Calculated properties

the (101) twin boundary in monoclinic HfO2 was studied in DFT-PBEsol (remark: from thin grains and few k-points, so it can be tenths of an eV off), where its E_HO − E_VBM(bulk) equals -0.03 eV and its lowest unoccupied level relative to the bulk conduction band minimum equals 0.19 eV.
An O atom (bonded to 1 In and 3 Zn; 2.66 Å from the defect) at an O vacancy holding two H (charge +2; as one H on metal and a hydroxyl; the missing O was bonded to 1 Ga and 3 Zn; nearest metals Zn at 1.8 Å, Zn at 1.9 Å, Zn at 2.7 Å, Ga at 3.1 Å and In at 3.4 Å) in amorphous InGaZnO4 was studied in HSE06 on r²SCAN geometries (remark: such values missed their lab check; a learned potential made the glass; the sign means little, as η is near 1), where its electric quadrupole coupling constant C_Q of the O-17 nucleus equals 1.87 MHz.
Within DFT (r2SCAN), In on Si's site next to interstitial F in diamond cubic Si in Fd-3m (charge 0, C1 but nearly Cs symmetry) is found to have a defect bond length d_F-Si from a single-k-point calculation in the 64-site supercell of 1.655 Å and a net spin magnetic moment of 0 Bohr magnetons.
Within rev-vdW-DF2//r²SCAN+rVV10, the reaction O-H* + RuO4 → O-RuO3(OH)* on 4H-SiC(0001) surface with one OH group bonded to each topmost Si (0.98 nm² cell) (remark: r2SCAN+rVV10 missed its lab check on barriers; a higher saddle may lie on the way; an electron probably moves on adsorption; on the hexagonally stacked one of this polytype's two terraces; the path was followed in a higher electronic state) is found to have a reaction barrier from the adsorbed state of 1.42 eV.
gaseous SiMe3(NEt2) (name: (diethylamino)trimethylsilane) was studied in ωB97X-D3(BJ), where its ZPE correction equals 6.860 eV.
Within r²SCAN on HSE06 geometries, a Re substitutional on Si (Re_Si) in alpha-quartz silica (charge -1, spin 2, about C2 symmetry, nucleus: Si with 4 O at 1.57 to 1.63 Å, 3.31 Å from the atom with the most spin, mean of 2 alike) (remark: the ground state is unsure; the isotropic part lacks core polarization) is found to have an isotropic ²⁹Si hyperfine parameter A_iso of -8.69 MHz and a b(²⁹Si) (A∥ = a + 2b) of -0.68 MHz.
Within r²SCAN ΔSCF on r²SCAN+rVV10 geometries, a surface Ti atom (bonded to 5 N, and to Cl of the adsorbate; 0.1 Å below the adsorbate-free surface's top heavy atom; one of 3 alike) beside reacted SiCl4 (split into Cl3Si (on Ti) and Cl (on Ti)) on clean TiN(100) (coverage 0.86 per nm²) (remark: its lab check passed, but had no case like this; other products may be lower) is found to have a Ti 2p3/2 binding energy shift relative to the substrate peak of 0.24 eV, a Ti 2p3/2 XPS shift due to initial-state effects, measured from the substrate's own peak of 0.35 eV and a final-state contribution to the Ti 2p3/2 core-level shift relative to the substrate peak of -0.11 eV.
Within hybrid DFT (HSE06), a Si atom (bonded to 4 O at 1.59 to 1.77 Å; 1.7 Å from the defect's centre; 3.4 Å into the amorphous Si4O5N2 from the interface) at an N vacancy (charge +1; 3.7 Å into the amorphous Si4O5N2 from the interface) in a stack of Si4O5N2 on Si(001) (remark: one small model of the interface; atoms move off their sites) is found to have an IAO partial charge on Si in the ground state of 1.80 e.